Simulation summary

Formula & System & Functional & Remark & Harmonic vibrational frequency [cm⁻¹] \\
\hline
SiO$_{2}$ (amorphous, surface OH: 4.1 nm⁻²) & band of the bend of OH bonded to Si (one mode per cell) at the reacting site before the step O-H* + (O)2HfCl2* → (O)3HfCl* + HCl (earlier: HfCl4 binds at O-H and loses Cl as HCl, then the grafted group loses Cl as HCl to another O-H), 1.5 nm² cell & r²SCAN+rVV10 & such values missed their lab check in r2SCAN+rVV10; one small patch, and a learned potential made the glass & 898 \\